Computed values

Q: What does DFT (r2SCAN) give for GaAl2N2P (Cm)?
A: The length of lattice vector a is 11.12 Å, the b-axis length is 3.358 Å, the unit cell dimension c is 4.736 Å, the crystal density is 3.772 g/cm3, the mean nearest-neighbour (NN) spacing is 1.981 Å and the cell angle beta (conventional cell) is 114.5 degrees.

Task: estimate the DFT (r2SCAN) result for BiGaF6 (R-3).
Answer: length of lattice vector a 5.265 Å, unit cell dimension c 14.53 Å, crystal density 5.609 g/cm3 and mean nearest-neighbour (NN) spacing 1.940 Å

Task: estimate the DFT-PBEsol result for Hf4AuC2S (P-6m2).
Answer: length of lattice vector a 3.299 Å, unit cell dimension c 12.95 Å, crystal density 13.16 g/cm3 and mean nearest-neighbour (NN) spacing 2.394 Å

Task: estimate the r2SCAN+D3(BJ) result for AsOF (P-1) (remark: doubtful).
Answer: length of lattice vector a 4.189 Å, b-axis length 4.669 Å and unit cell dimension c 5.244 Å

Q: What does DFT (r2SCAN) give for Y2InN (R-3m)?
A: The length of lattice vector a is 3.537 Å, the unit cell dimension c is 23.41 Å, the crystal density is 6.023 g/cm3 and the mean nearest-neighbour (NN) spacing is 2.650 Å.

Task: estimate the DFT (r2SCAN) result for Ba2Au (C2/m).
Answer: length of lattice vector a 5.746 Å, b-axis length 5.750 Å, unit cell dimension c 8.156 Å, crystal density 6.212 g/cm3, mean nearest-neighbour (NN) spacing 3.424 Å and average bond length from Au to its 8 closest atoms 3.428 Å

Q: What does hybrid DFT (HSE06) give for Fr2MoOI5 (I4mm) (remark: not the ground state)?
A: The length of lattice vector a is 8.359 Å, the unit cell dimension c is 11.72 Å, the crystal density is 4.837 g/cm3, the mean nearest-neighbour (NN) spacing is 2.862 Å, the shortest center-to-vertex distance in the Fr coordination polyhedron is 4.159 Å and the maximum first-shell Fr–neighbour separation r_max is 4.305 Å.

Q: What does DFT (r2SCAN) give for SnGeSeTe (R3m) (1 GPa)?
A: The length of lattice vector a is 4.187 Å, the unit cell dimension c is 21.62 Å, the crystal density is 6.039 g/cm3, the mean nearest-neighbour (NN) spacing is 2.824 Å, the shortest center-to-vertex distance in the Ge coordination polyhedron is 2.828 Å and the maximum first-shell Ge–neighbour separation r_max is 3.108 Å.